{"formula": "AuMgCa", "sg": "P4/nmm", "xc": "r2SCAN", "asymmetry parameter η of the Au EFG tensor": 0.00, "magnitude of the Au quadrupole coupling constant [MHz]": 62.8, "highest nuclear quadrupole resonance frequency of gold [MHz]": 31.4}
{"formula": "NpBi3Li3S8", "sg": "R-3m", "xc": "r2SCAN", "calculated minimum direct band gap [eV]": 1.46}
{"formula": "AuCrGeS3", "sg": "Cmcm", "case": "197Au Mössbauer spectrum", "xc": "r2SCAN", "quadrupolar splitting for Au [mm/s]": -4.36, "principal EFG component V_zz at the Au site [×10²¹ V/m²]": -41.1, "asymmetry parameter η of the Au EFG tensor": 0.03}
{"formula": "Mn2Na3SbO6", "sg": "C2/m", "xc": "r2SCAN with spin–orbit coupling", "orbital magnetic moment of manganese with spins along [0.31 0 1] [μ_B]": 0.002, "orbital magnetic moment of manganese with spins along [1 0 0.03] [μ_B]": 0.002}
{"formula": "Cr2MnAg2S6", "sg": "C2/m", "xc": "r2SCAN with spin–orbit coupling", "m_orb(Cr) for M ∥ b [μ_B]": -0.019, "orbital magnetic moment of chromium with spins along [1 0 −0.05] [μ_B]": -0.017}
{"formula": "Al2InAuBa", "sg": "I4mm", "case": "197Au Mössbauer spectrum", "xc": "r2SCAN", "quadrupolar splitting for Au [mm/s]": 0.41, "principal EFG component V_zz at the Au site [×10²¹ V/m²]": 3.85, "asymmetry parameter η of the Au EFG tensor": 0.00}
{"formula": "SrO3", "sg": "Aea2", "case": "300 K", "xc": "r2SCAN", "κ_ph [W m-1 K-1]": 3.0, "isotopically pure lattice thermal conductivity [W m-1 K-1]": 3.0, "lattice thermal conductivity κ_L for 100 nm grains [W m-1 K-1]": 2.4, "phononic thermal diffusivity [mm²/s]": 1.3, "heat-capacity-weighted anharmonic linewidth (% of frequency)": 3.5}
{"formula": "GaAu2BaGe", "sg": "I-4m2", "xc": "r2SCAN", "principal EFG component V_zz at the Au site [×10²¹ V/m²]": -7.70, "asymmetry parameter η of the Au EFG tensor": 0.46}